Computed values

Task: estimate the DFT-r2SCAN result for the (110) face of orthorhombic CoVB3 (space group Cmcm) (terminated by V over Co).
Answer: surface energy σ 3.78 J/m^2

Task: estimate the DFT-r2SCAN result for the (010) face of orthorhombic divanadium carbide (space group Pbcn) (terminated by V2C over V2C).
Answer: surface energy σ 3.52 J/m^2